Simulation summary

monoclinic Ba2Sn3O8 [C2/m] by r2SCAN meta-GGA => enthalpy of formation -2.28 eV per atom
Hf2TeSe3 [Pm] by r2SCAN meta-GGA => density 7.05 g/cm^3, signed distance to the hull of all other phases (positive above) 7 meV/atom